GGA-PBEsol gives trigonal C1 N1 Nb2 in P3m1 (-1.5% equibiaxial strain in (0001)) a lattice constant a of 3.217 Å, a c of 5.889 Å, a ρ of 6.663 g/cm^3, a nearest-neighbor distance averaged over all atoms of 2.015 Å, a minimum distance from Nb to its nearest neighbors of 2.011 Å and a maximum first-shell Nb–neighbour separation r_max of 2.083 Å.
revTPSS gives 6H-GeC (relaxed from P63mc) (remark: doubtful: it includes the strain energy of another functional's geometry) a relative energy vs. the P3m1 polymorph of -0.34 meV per atom.
PBE0@PBE gives an isolated sheet of Bi2 Se1 Te2 an EA of 4.08 eV.
GGA-PBEsol predicts that monoclinic C1 Ge3 O8 in C2 has an electron effective mass of 0.49 m0.